Computed values

The (201) surface of Cs2SnBr2F2 (space group Pnma) was studied in r2SCAN, where its E_surf equals 0.11 J m⁻². The (107) surface of Re2IrAl2 (space group I4/mmm) was studied in r2SCAN, where its E_surf equals 2.81 J m⁻². The (10-10) surface of hexagonal Ti4SiAs3 (space group #187) was studied in r2SCAN, where its E_surf equals 1.17 J m⁻². The (010) surface of orthorhombic Pb3Ce4Zr3O20 (space group #25) was studied in r2SCAN, where its E_surf equals 0.94 J m⁻².